First-principles data

* TlSe-type InGaTe2 (#140): HSE06 (remark: doubtful: it includes the strain energy of another functional's geometry) ΔEf -0.37 eV atom⁻¹
* MgCdZn2O4 (#160), (11-20) plane strained biaxially by +2%: r2SCAN atomic volume 13.2 A^3/atom
* PtPd3Ge4 (Pm): PET-MAD-S 1.6 (machine-learned potential) (remark: without LO-TO splitting) maximum zone-center phonon frequency (no LO-TO splitting) 229 cm⁻¹
* RhNiAl (#156): PBEsol (remark: doubtful) magnetization M 0.08 μB per atom
* SrPbZn2O2S2 (P3m1), -2.4% uniaxial strain along [11-20]: DD-r2SCANH computed direct gap Eg,dir 3.743 eV, median optical excitation energy 7.531 eV
* AgCuIn2 (#187): r2SCAN mass per unit volume 8.673 g/cm³, avg. NN distance rNN 2.797 angstrom, lattice parameter a 3.185 angstrom, c 8.738 angstrom, average distance from the Ag site to its 12 nearest neighbors 3.081 angstrom
* IrGe (#186): WC (remark: doubtful: it includes the strain energy of another functional's geometry) energy per atom referenced to the Pnma structure 615.3 meV per atom
* NaUS4 (#166): PBEsol lowest q = 0 optical phonon frequency ν_opt (minus sign if imaginary) 74.53 cm⁻¹
* CrFe4Rh (#216), ε_biax = +2.25% in the (001) plane, all other strains zero: LDA (remark: doubtful) strain energy 18.54 meV per atom, ⟨σ∥⟩ (tension positive) 11.21 GPa
* YHfNO2 (#24), at p = 20 GPa: DSH computed E_gap 4.25 eV
* Sc2AsSb (#166): PBEsol atomic volume 22.1 A^3/atom
* Be2Hf (#191), +2.25% uniaxial deformation along [11-20], cell otherwise fixed: PET-MAD-S 1.6 (machine-learned potential) lowest q = 0 optical phonon frequency ν_opt (minus sign if imaginary) 373.9 cm⁻¹
* Pt10PbSi (Pmmm): r2SCAN N(E) within ~0.4 eV of EF 0.738 states/eV per atom, GH 41.10 GPa, VRH-averaged elastic modulus E 116.3 GPa, Poisson's ratio (Voigt–Reuss–Hill average) 0.415, polycrystalline longitudinal sound velocity 3.829 km/s, aggregate shear-wave velocity VS 1.459 km/s
* CaCuO2 (Cmmm), +3% biaxial strain in the (010) plane: r2SCAN N(E) within ~0.2 eV of EF 0.274 states/eV per atom, strain energy 17.89 meV per atom, ⟨σ∥⟩ (tension positive) 7.776 GPa
* BaSiO3 (#166), (0001) plane strained biaxially by -0.75%: HSE03 computed E_gap 5.33 eV
* Rb4F3Br (#47): SOGGA11 ΔEf -2.23 eV atom⁻¹
* VNb5Sn2 (#115), ε_biax = +1.6% in the (100) plane, all other strains zero: r2SCAN (remark: doubtful: the cells may differ in a second way, such as a distortion that only some of them made, so their differences needn't come from the stated change) avg. NN distance rNN 2.683 angstrom, distance from tin to the closest atom in its first coordination shell 2.942 angstrom, largest Sn–ligand distance in the first coordination shell 2.989 angstrom
* Zr2WTiTe8 (C2/m), -3% biaxial strain in the (100) plane: MGGAC N(E) within ~0.4 eV of EF 0.492 states/eV per atom
* BaAu2 (#191): PET-OMAD-S (machine-learned potential) GH 16.72 GPa, VRH-averaged elastic modulus E 45.08 GPa, Poisson's ratio (Voigt–Reuss–Hill average) 0.348, polycrystalline longitudinal sound velocity 2.579 km/s, aggregate shear-wave velocity VS 1.244 km/s, θD^el 138.4 K
* TaZrW2C4 (P2/m): HSE06 ΔEf -0.36 eV atom⁻¹
* LiCrTe2 (#164): WC magnetization M 0.75 μB per atom
* Ti2ZnN (#166), +0.8% [1-100] uniaxial strain: PBEsol atomic volume 12.7 A^3/atom
* CSe2 (P42/mnm), at 4 GPa: LDA elastic constant C11 27.34 GPa, elastic constant C12 35.80 GPa, elastic constant C13 25.44 GPa, elastic constant C33 41.52 GPa, elastic constant C44 10.90 GPa
* Mg3P2O8 (#64): CAM-B3LYP computed E_gap 10.51 eV